Formula & Symmetry & Theory & Remark & Formation energy [eV per atom] & expt. \\
\hline
In2Te3 & P1, No. 1 & r2SCAN+D3(BJ) & doubtful & -0.4 & In2Te3 (ZnS type, F-43m): formation enthalpy -199 kJ/mol, or -0.412 eV/atom (298 K) \\